DFT results

r2SCAN meta-GGA predicts that LiLa3Ir8 in R3m has a formation energy of -0.6 eV/atom.